DFT results

Within PBE+D3(BJ), a sheet of SnAsSe (on the lattice of GeAsSe) is found to have a VBM depth below vacuum of 4.97 eV.
A two-dimensional structure of Sb2SeTe2 (-1.5% biaxial strain in its plane) was studied in LAK (remark: doubtful), where its VBM depth below vacuum equals 4.64 eV.
Within DFT-r2SCAN, a two-dimensional structure of SnPtSe4 (+1% biaxial strain in its plane) is found to have a VBM depth below vacuum of 5.86 eV.
Within PBE0@PBE, a two-dimensional structure of BiSbSe3 (remark: doubtful) is found to have a VBM depth below vacuum of 6.34 eV.
A sheet of Mg2SnSe6S was studied in revPBE (remark: doubtful), where its VBM depth below vacuum equals 6.13 eV.
Within DFT-PBE, a two-dimensional structure of indium monotelluride is found to have a VBM depth below vacuum of 5.42 eV.
A two-dimensional structure of Hf2TiSnS8 was studied in DFT-r2SCAN, where its VBM depth below vacuum equals 6.59 eV.
Within DFT-HSE06, a two-dimensional structure of Ge2SSe (+4% uniaxial strain along a shortest lattice vector) is found to have a VBM depth below vacuum of 4.75 eV.
A sheet of MoSe2 was studied in DFT-PBE, where its VBM depth below vacuum equals 5.32 eV.
Within PBE0@PBE, a two-dimensional structure of GePH6F (remark: doubtful) is found to have a VBM depth below vacuum of 8.62 eV.
Within PBE+SOC, a sheet of TiSnS4 is found to have a VBM depth below vacuum of 6.40 eV.
A sheet of HfZrSe4 (-3% uniaxial strain along a shortest lattice vector) was studied in DFT (LDA), where its VBM depth below vacuum equals 5.45 eV.
Within PW91, a two-dimensional structure of GeBi2Te4 (+1.6% uniaxial strain in its plane, at right angles to a shortest lattice vector) is found to have a VBM depth below vacuum of 5.08 eV.
A two-dimensional structure of titanium trichloride was studied in r2SCAN+rVV10, where its VBM depth below vacuum equals 5.70 eV.
Within DFT-PBE, a two-dimensional structure of SiSSe (on the lattice of GeSSe) (remark: doubtful) is found to have a VBM depth below vacuum of 6.46 eV.
Within DFT-PBEsol, a two-dimensional structure of platinum disulfide (+1% biaxial strain in its plane) is found to have a VBM depth below vacuum of 6.34 eV.